HSE06 run on La2Ni2GeP [P-6m2] finished: calculated band gap = 0.00 eV
optPBE-vdW run on RbAlAsH [P3m1] finished: E_f = -0.55 eV atom⁻¹
TM run on ScZrTi2Bi2 [I4mm] finished: average volume per atom = 21.5 Å3/atom
HISS+SOC run on Ba2InAsO6 [Fm-3m] finished: calculated band gap = 3.02 eV
r2SCAN run on AlSb [P63/mmc] finished: theoretical density = 5.287 g/cc, mean nearest-neighbour distance = 2.860 Å, unit-cell edge length a = 4.112 Å, c-axis length = 6.382 Å, ⟨d⟩ from the Sb site to its 6 NNs = 2.860 Å [measured: AlSb (cubic, F-43m): density = 4.26 g/cm³ (298 K)]
PET-OMat-S (machine-learned potential) run on ordered Mg0.5Cd0.5O [R-3m], (0001)-plane biaxial strain: -1% finished: energy difference ΔE with respect to the unstrained lattice = 1.957 meV per atom, mean in-plane normal stress in the tension-positive convention = -2.735 GPa
rev-vdW-DF2 run on CoGa2 [P4/mmm], (110)-plane biaxial strain: -2% finished: average volume per atom = 14.5 Å3/atom
SevenNet-l3i5 (machine-learned potential) run on TaW5 [Cmmm], -1.2% uniaxial strain along [001] finished: average volume per atom = 16.3 Å3/atom